* Sr2Au3Ga in Pmm2, neutral Au vacancy (next to 1 Au and 2 Ga), 24-atom cell, from the pure elements: HSE06 (remark: doubtful: it includes the strain energy of another functional's geometry) ΔEf 1.37 eV
* GaAlAsSb in R3m, (11-20) surface, 8.4 Å film: r2SCAN electron affinity (EA) 4.01 eV
* ordered Mg0.5Cd0.5S0.75Se0.25(010) in Cm, No. 8, 4.1 Å slab: r2SCAN electron affinity (EA) 3.31 eV
* Al4PdY5(110) in P4/mmm, No. 123, 7.5 Å slab: r2SCAN average distance from each atom to its closest neighbor 3.050 Å, film thickness t from the outermost nuclear positions 5.455 Å, separation of the closest pair of atoms 2.816 Å
* TiIn3Al4N8 in P3m1: PBEsol mean density of states in a window of roughly ±0.4 eV centred on EF 0.154 states/eV per atom, energy of mixing ΔE_mix (reference states: TiAlN2 and InAlN2, both in space group P3m1) 13.81 meV per atom
* UAs(110) in Pm-3m, No. 221, 7.3 Å slab: HSEsol (remark: doubtful: it includes the strain energy of another functional's geometry) specific surface energy 1.00 J m⁻²
* VS2N3Cl2 in P-1, No. 2: rev-vdW-DF2 calculated VBM–CBM gap 0.65 eV
* Ir3ZrMg2 in Cmmm, No. 65: HSE06 mean density of states in a window of roughly ±0.4 eV centred on EF 0.216 states/eV per atom
* Nb3Ti4N7 in C2/m, No. 12, neutral V_N center (site 1 of 4), 42-atom supercell: r2SCAN average outward displacement of the defect's nearest neighbors -0.079 Å, largest host-atom relaxation distance 0.128 Å
* SnAu2Mg4 in R-3m, No. 166, In_Sn center, substitution level 1/4: PBEsol substitutional energy 0.06 eV
* Nb2Ta(010) in Cmmm, No. 65, 6.9 Å slab: HSE06 work function Φ 4.87 eV
* monoclinic Cu2SiS3 in Cc, No. 9, Cr_Cu center (site 1 of 2), x_Cr = 25%: SCAN net spin magnetization integrated over the cell 5 μ_B, maximum spin magnetic moment on a single atom 4.142 μ_B